First-principles data

[DFT-r2SCAN] MgLa2O2Se2 in P4_2/nmc: cell volume per atom = 21.9 Å³/atom
[DFT-r2SCAN] Gd4Si2O7Se3 in I4_1/amd: cell volume per atom = 15.7 Å³/atom
[DFT-r2SCAN] LiTi4N5 in I4/m: cell volume per atom = 9.2 Å³/atom
[DFT (LDA)] Nb4TaSe2S2 in C2/m: cell volume per atom = 17.2 Å³/atom
[DFT-r2SCAN] Sc4NiIr2 in R-3m: cell volume per atom = 18.3 Å³/atom
[DFT-r2SCAN] Ni2Rh3 in C2/m: cell volume per atom = 12.6 Å³/atom
[DFT-r2SCAN] BiNi2Gd5 in I4/mcm: cell volume per atom = 26.0 Å³/atom
[DFT-r2SCAN] Ti4MgN5 in R-3m: cell volume per atom = 9.6 Å³/atom
[DFT-r2SCAN] Cd3Hg2SeS4 in I-4m2: cell volume per atom = 26.3 Å³/atom
[DFT-r2SCAN] Ga3Li2SbO8 in R-3m: cell volume per atom = 10.5 Å³/atom
[HSEsol] AlBi7K16Cl40 in Cm: cell volume per atom = 26.9 Å³/atom
[DFT-r2SCAN] CaB5O7F3 in Cmc2_1: cell volume per atom = 10.3 Å³/atom